Computed values

Calculations on defect chalcopyrite ZnGa2Te4 (I-4) with r2SCAN yield a powder SHG coefficient of 84.1 pm/V, a largest second-harmonic generation d coefficient for all-parallel polarisations of 115 pm/V and a Miller coefficient of 0.160 pm/V.
With r2SCAN, we obtain for BaSrMgBi2 (Cmc21) a powder SHG coefficient of 14.1 pm/V, a largest second-harmonic generation d coefficient for all-parallel polarisations of 21.8 pm/V and a Miller coefficient of 0.018 pm/V.
Calculations on Li4Ga3Si3O12Cl (P-43n) with r2SCAN yield a powder SHG coefficient of 0.54 pm/V, a largest second-harmonic generation d coefficient for all-parallel polarisations of 0.74 pm/V, an optical refractive index of 1.586 and a Miller coefficient of 0.155 pm/V.